- aluminium (No. 213), (0 0 1)-oriented surface, 8.7 Å film: r2SCAN+D4 vacuum work function 4.14 eV; vs observed: Al (fcc, Fm-3m): work function = 4.41 eV ((001) face)
- HfMoN4Ti2 (No. 164), (11-20)-oriented surface, 5.9 Å film: optB88-vdW (remark: doubtful: the cells may differ in a second way, such as a distortion that only some of them made, so their differences needn't come from the stated change) vacuum work function 3.56 eV
- InTi3, (001)-oriented slab, about 10 Å thick ({10-10} on the underlying hexagonal axes), with Tl for the outermost In: r²SCAN vacuum work function 4.07 eV
- AuAl (Pnma), (010) surface, 7.0 Å film: HSE vacuum work function 4.24 eV
- MoNiPdPt (No. 99), (1 1 0)-oriented surface, 5.7 Å film: EV93 vacuum work function 4.24 eV
- Ag6Al (C2/m), (001) surface, 6.3 Å film: r²SCAN vacuum work function 4.09 eV
- Mg2PdSn2 (No. 141), (1 0 1)-oriented surface, 9.1 Å film: sX-LDA vacuum work function 3.96 eV
- Ba2MoO4 (I4/mmm), (001) surface, 6.7 Å film: GGA-PBEsol (remark: doubtful: the cell, or its vacuum, may be too small for this result) vacuum work function 1.14 eV